a 2-atom Co cluster on α-cristobalite SiO2(101) with 4.9 NH2 per nm², unreacted with the surface | r2SCAN+rVV10 (remark: this method missed its lab check; may include a change of the surface itself; rests on an intact structure that is metastable against reacting with the surface; the surface is metastable, as it has a lower form) | energy of the heaped or upright form relative to the flat-lying form -0.03 eV
(001) facet of monoclinic-phase HfO₂, fluorinated to 7.6 bridging F per nm², surface O atom (bonded to 2 Hf, and to Hf of the adsorbate; 0.1 Å below the adsorbate-free surface's top heavy atom) beside intact adsorbed HfCp(NMe2)3, coverage 0.95 per nm² | r2SCAN+rVV10 (remark: one of several forms of this termination; the surface is metastable, as it has a lower form) | smallest bonded O–Hf distance 2.06 Å | largest bond length d(O–Hf) 2.07 Å | r(O_surf–Hf_ads) 2.24 Å